crystal  space group  method  contrast of the reflectance between polarisations at 555 nm [points]
MgZr2N3  C2/m, #12  DFT (r2SCAN)  3
Ba4Bi3HgO12  R-3c  r2SCAN+rVV10  1